α-quartz SiO2 (space group P3221), Al on Si's site, charge -1, C2 symmetry by HSE06 at r2SCAN's lattice -> mean distance from Al to 4 O neighbours (for the defect's Al) 1.730 Å